Simulation summary

[r²SCAN] cubic GaAs, Va_As–N_As pair, charge +1 (remark: such values missed their lab check, which had only other elements; one k-point can split like atoms by about 0.3 eV): initial-state chemical shift of the gallium 2p binding energy for one atom 4.0 Å from the centre of the defect, referenced to the perfect lattice = 0.62 eV
[r²SCAN] wurtzite GaN (P63mc), Si on N's site, charge -1 (remark: such values missed their lab check, which had only other elements): initial-state Ga 2p core-level binding-energy shift relative to the perfect crystal, averaged over 4 atoms 2.2 Å from the defect center = -0.64 eV, initial-state chemical shift of the gallium 2p binding energy for one atom 3.2 Å from the centre of the defect, referenced to the perfect lattice = -0.25 eV